Calculated properties

1. Ca$_2$Co$_2$O$_5$ (space group P4/mmm, No. 123): DFT-r2SCAN (remark: not the ground state; doubtful) magnetization M 0.62 Bohr magnetons per atom